{"compound": "Ga2Sn2Se5", "space_group": "Pna21", "method": "r²SCAN", "V/N [Å³/atom]": 27.5}
{"compound": "ordered Zr₀.₅Ti₀.₅N", "space_group": "R3̄m", "method": "r²SCAN", "net magnetic moment μ [Bohr magnetons per atom]": 0.00}
{"compound": "Ca₃CdO₄", "space_group": "Cmmm", "method": "r²SCAN+rVV10", "calculated Kane parameter E_p for the transition across the lowest direct bandgap [eV]": 3.32}
{"compound": "Al4C2SeS", "space_group": "I-4", "method": "r²SCAN", "phonon thermal conductivity κ_ph in the direction where it is highest, from the Boltzmann equation with r2SCAN at 300 K [W/m-K]": 34.96}